Simulation summary

We ran r2SCAN meta-GGA on ScMg5Pt6 (Cmmm) and found that its modulus of rigidity (G) is 65.8 GPa, its Young's modulus E is 171 GPa, its Poisson's ratio (μ) is 0.30, its crystal density is 11.7 g/cc, its inverse volume compressibility is 139 GPa and its A^U is 0.54.
We ran r2SCAN meta-GGA on La3In4Si (I4/mcm) and found that its real relative permittivity (n² − k²) at 633 nm is -0.05 and its imaginary permittivity ε″ at 633 nm is 16.
We ran r2SCAN meta-GGA on FeZrTe (F-43m) and found that its rate of change of the band gap with pressure is 9.7 meV/GPa, its theoretical hydrostatic deformation potential of the gap (dE_g/dlnV) is -1.43 eV, its theoretical dE_g^dir/d ln V is -2.90 eV and its inverse volume compressibility is 147 GPa.
When C7H7BBr2O4 (P-1) is calculated with r2SCAN+rVV10, the electron DOS mass mde is 6.2 m_0, the effective density of states in the conduction band at 300 K is 3.9e+20 per cm³, the energy separation between the two lowest conduction bands is 0.25 eV, the hole effective mass mp* is 3.3 m_0, the density-of-states mass md* for holes is 3.7 m_0 and the effective DOS Nv (T = 300 K) is 1.8e+20 per cm³.
We ran r2SCAN meta-GGA on Th6Mn23-type Lu6Fe23 (Fm-3m) and found that its formation energy is -0.07 eV atom⁻¹.
We ran r2SCAN meta-GGA on Au6ZnSn (C2/m) and found that its interband part of Im ε(ω) at a photon energy of 3 eV is 8.8 and its interband part of Im ε(ω) at a photon energy of 5 eV is 4.7.
We ran r2SCAN+U shifted to the HSE06 gap on Ce2AlVO6 (P2_1/c) and found that its index of refraction along b at a wavelength of 589 nm is 2.10, its RI at 589 nm (60° from the c axis) is 2.16 and its 589 nm refractive index along an indicatrix axis inclined at 25° to a is 2.17.
We ran r2SCAN+rVV10 on La4Bi3Te (I4/mmm) and found that its nearest-neighbour La–Bi distance is 3.27 angstrom and its nearest-neighbour La–Te distance is 3.29 angstrom.